Simulation summary

| Compound | System | Theory | Remark | O 1s BE shift (initial state only) vs. mean O BE of the defect-free film [eV] | Initial-state ΔBE(O 1s) vs. the same atom without the defect [eV] |
|---|---|---|---|---|---|
| amorphous InGaZnO₄ | O atom (bonded to 1 In, 1 Ga and 2 Zn; 3.46 Å from the defect) at an O vacancy (charge 0; the missing O was bonded to 2 In, 1 Ga and 1 Zn; nearest metals Ga at 1.4 Å, In at 2.0 Å, Zn at 2.5 Å, In at 2.7 Å and Zn at 3.2 Å) | r2SCAN meta-GGA | not checked against measurements; a learned potential made the glass; with the core hole its sign may differ | -0.05 | 0.13 |